PBEsol gives the (11-20) surface plane of Zn4SSe2Te (P3m1) (slab thickness = 4.1 Å) an E_vac − E_VBM of 5.97 eV.
SevenNet-0 (machine-learned potential) gives the (001) surface plane of eta-AuSn4 (Ccce) (slab thickness = 6.7 Å) a surface formation energy of 0.22 J m-2.
WC predicts that CaMg4Y (P-6m2) has a mean atomic volume of 26.1 Å³/atom.
PBE gives Te substituting for P in Sc2PBr3 (P4/mmm) (1/4 substitution) a ΔE_sub of -1.13 eV.
PBEsol predicts that the (100) surface plane of FeAlF5 (Immm) (slab thickness = 3.6 Å) has an E_vac − E_VBM of 5.13 eV.
PBE+D3(BJ) gives Zr substituting for Hf (site 4 of 5) in Hf5S6Se4 (P3m1) (1/15 substitution) a ΔE_sub of 0.03 eV.
PBEsol gives the (100) surface plane of In2Al2S5O (C2) (slab thickness = 4.5 Å) a CBM depth below vacuum of 5.11 eV.
PBEsol predicts that a neutral vacant Ti site (site 1 of 3) in ZrTi5N6 (P-3m1) (48-atom host supercell) has a mean radial shift ⟨Δr⟩ of the defect's first neighbours (negative if inward) of 0.077 Å and a greatest distance moved by any host atom of 0.088 Å.
PET-OMAD-S (machine-learned potential) gives YSc4N5 (C2/m) a formation enthalpy of -2.02 eV/atom.
HSE06@PBE predicts that the (110) surface plane of chalcopyrite BeSiAs2 (slab thickness = 15.1 Å) has a computed bandgap of 1.04 eV.
MACE-MPA-0 (machine-learned potential) gives SnSi2GeO8 (C2) a mean atomic volume of 16.8 Å³/atom.
HSEsol predicts that VAsBr (P3m1) has a net magnetization of 0.33 μB/atom.
PBE+D3(BJ) predicts that the (11-20) surface of Al2AsBi (R3m) (4.2 Å film) has a CBM depth below vacuum of 3.55 eV.
rVV10 predicts that As substituting for Se (site 1 of 6) in PdTaNbSe6 (Cm) (1 in 30) has a ΔE_sub of 1.19 eV.
PBE predicts that a neutral vacant Ta site (site 1 of 2) in TaWN2 (Pmm2) (24-atom simulation cell, with respect to the elemental phases) has a defect formation energy of 0.48 eV.
PW91 predicts that the (0001) surface of CoIr2 (P-3m1) (12.7 Å film) has a density of states within about 0.2 eV of the Fermi energy of 1.298 states/eV per atom, a spin polarisation in the vicinity of the Fermi level of -14.84 % and a largest atomic spin magnetic moment of 1.619 Bohr magnetons.
PBEsol predicts that Zn substituting for Pt in PtAgCuIn (Pmmm) (with 12.5% zinc) has a density of states within about 0.4 eV of the Fermi energy of 0.350 states/eV per atom.
HSE06 predicts that the (11-20) surface of SnGeTe2 (C2/m) (8.6 Å film) has a CBM depth below vacuum of 3.89 eV.
PET-OMat-S (machine-learned potential) gives CoPdNi (P3m1) a bulk elastic modulus of 182 GPa.
LDA predicts that the (010) surface plane of SrMgF4 (Cmc21) (slab thickness = 7.4 Å) has a CBM depth below vacuum of 1.86 eV.
PBEsol predicts that RuCo2 (C2/m) has an a-axis length of 9.277 Å, a b-axis length of 2.581 Å, a c-axis lattice parameter of 5.914 Å, a theoretical density of 10.61 g/cc, a mean NN distance of 2.452 Å and an interaxial angle β in the conventional cell of 104.6 °.
r²SCAN gives the (001) surface plane of rock-salt CaSe (Fm-3m) (slab thickness = 5.9 Å) (remark: doubtful: it includes the strain energy of another functional's geometry) a surface formation energy of 0.42 J m-2.
WC gives the (001) surface plane of clausthalite (PbSe) (slab thickness = 15.4 Å) a computed minimum direct energy gap of 0.680 eV. When bulk PbSe (rocksalt, Fm-3m) is measured, the smallest direct gap is 0.29 eV (300 K).
HSE06+D3(BJ) gives the (110) surface plane of rock-salt SrTe (Fm-3m) (slab thickness = 4.8 Å) an E_vac − E_VBM of 5.17 eV.
PBE gives the (111) surface plane of fcc Ru (slab thickness = 19.8 Å) a work function φ of 4.93 eV. In the lab, Ru (hexagonal close packed, P63/mmc) shows a work function of 4.71 eV.
PBE+D3(BJ) predicts that the (0001) surface plane of 4H hexagonal Ag (slab thickness = 11.7 Å) has a work function φ of 4.49 eV. As measured, Ag (phase not stated) has a work function of 4.3 eV (vacuum work function).
r²SCAN predicts that the (110) surface plane of TiTaRe2 (Fm-3m) (slab thickness = 6.7 Å) has a computed bandgap of 0.00 eV.
PBEsol predicts that TaNi3 (Pmmn) has a density of states within about 0.2 eV of the Fermi energy of 0.636 states/eV per atom.
optB88-vdW predicts that Sc3InN4 (Cmmm) has a computed bandgap of 0.81 eV.
PBEsol predicts that InGa3N3As (Cm) has a mean separation ⟨d⟩ between indium and its 2 closest neighbors of 2.206 Å and a mean separation ⟨d⟩ between gallium and its 2 closest neighbors of 1.911 Å.
PET-MAD-S 1.6 (machine-learned potential) predicts that the (11-20) surface plane of CuPt-ordered Ga2PAs (R3m) (slab thickness = 8.0 Å) has a surface formation energy of 0.74 J m-2.
LDA predicts that CuAlPBr (R3m) has a density of states within about 0.2 eV of the Fermi energy of 0.427 states/eV per atom and a mean Fermi velocity ⟨v_F⟩ of 5.088 10⁵ m/s.